First-principles data

hydrogen-occupied oxygen vacancy (one H) in amorphous InGaZnO₄, H bound to Zn/In at 1.62/1.91 Å, q = -1, no O closer to H than the one at 2.45 Å; DFT (r2SCAN) (remark: a learned potential made the glass; this method's wavenumbers just missed their lab check); highest harmonic wavenumber of H: 1751 cm-1; Bader charge of H: -0.41 e